{"compound": "β-silicon nitride", "space_group": "P6_3/m, No. 176", "system": "zinc at the silicon position (ZnSi), charge -2, atom: Si with 4 N at 1.65 to 1.75 Å, 2.9 Å from the defect", "method": "r²SCAN ΔSCF", "remark": "such values missed their lab check; the frozen core may make Si's shifts 10 to 20% too large", "Si 2p XPS chemical shift relative to the defect-free host [eV]": -1.47, "Si 2p initial-state CLS vs. defect-free bulk [eV]": -1.47, "core-hole screening component of the silicon 2p XPS chemical shift vs. the defect-free crystal [eV]": 0.00}
{"compound": "nitrided SiO2 on the polar faces of 4H-SiC", "system": "Si atom (bonded to 1 H at 1.48 Å and 3 C at 1.89 to 1.90 Å; 0.7 Å into the 4H-SiC from the interface at the Si face (0001) of 4H-SiC) in a stack", "method": "HSE06 ΔSCF", "remark": "atoms' shifts narrowly missed their lab check; one small model of the interface; the frozen core made Si's shifts 12% too large in test molecules", "silicon 2p binding energy minus its average over the interior of the 4H-SiC [eV]": -0.02}
{"compound": "sinoite (disilicon dinitride oxide)", "system": "nitrogen–oxygen defect pair (NO–ON), charge 0, atom: Si with 4 N at 1.63 to 1.75 Å, 1.6 Å from the defect", "method": "r²SCAN ΔSCF", "remark": "such values missed their lab check; the frozen core may make Si's shifts 10 to 20% too large", "Si 2p XPS chemical shift relative to the defect-free host [eV]": -1.20, "Si 2p initial-state CLS vs. defect-free bulk [eV]": -1.07, "core-hole screening component of the silicon 2p XPS chemical shift vs. the defect-free crystal [eV]": -0.13}
{"compound": "SiO2/Si(001) stack (structure 3)", "system": "Si atom (bonded to 2 O at 1.64 to 1.65 Å and 2 Si at 2.32 to 2.34 Å; 0.7 Å from the defect's centre; 0.9 Å into the Si from the interface) at a regular Si-Si bond with added H (charge 0; spin moment 1 μB; 0.5 Å into the Si from the interface) in a stack", "method": "r²SCAN ΔSCF on HSE06 geometries", "remark": "atoms' shifts narrowly missed their lab check; one small model of the interface; the mean of any spin-split line; the passivant doesn't stay bonded at the defect; the named bond stays whole, and another breaks; the frozen core made Si's shifts 12% too large in test molecules", "XPS binding-energy shift of Si 2p from the same atom's defect-free value [eV]": 0.09}